Computed values

crystal; system; functional; remark; result
hydroxylated (0001) surface of α-quartz SiO2 (geminal silanols, 9.7 OH/nm²); ordered monolayer of the aminosilane C11H19NSi (O-H* + R-SiMe2(NMe2) → O-SiMe2R* + HNMe2, R = benzyl); optB88-vdW on rev-vdW-DF2 geometries; "not checked against measurements; a small difference, which magnifies errors"; "reaction energy per added molecule (on going from 1.95 to 2.44 per nm², negative if favourable) -1.4 eV; reaction energy per added molecule (on going from 2.44 to 3.25 per nm², negative if favourable) 0.7 eV"
pristine (111) facet of Ir; ordered monolayer of the thiol C7H8S (R-SH → RS* + ½ H2, R = benzyl); BEEF-vdW on rev-vdW-DF2 geometries; "not checked against measurements; a thicker slab probably binds a little more strongly; a small difference, which magnifies errors"; "reaction energy per added molecule (on going from 3.93 to 4.49 per nm², negative if favourable) -0.5 eV; reaction energy per added molecule (on going from 4.49 to 5.24 per nm², negative if favourable) -0.2 eV"